Calculated properties

HfO15Pb5Si4 (P1) / r2SCAN / formation enthalpy: -2.4 eV per atom
B6V5(116) (I41/amd) / r2SCAN / surface energy per unit area: 3.2 J m⁻²